Calculated properties

Compound; Space group; Functional; Hill-averaged shear modulus GH [GPa]; Hill Young's modulus EH [GPa]; Poisson's ratio from the Hill-averaged bulk and shear moduli; Polycrystalline longitudinal elastic wave velocity vl [km/s]; Polycrystalline shear wave velocity [km/s]
Cs₄AuLiAs₂; No. 12; PBEsol; 6.34; 16.94; 0.337; 2.211; 1.096
Mg3CdSSeTe2; Cm; PBEsol; 13.83; 37.57; 0.358; 3.969; 1.868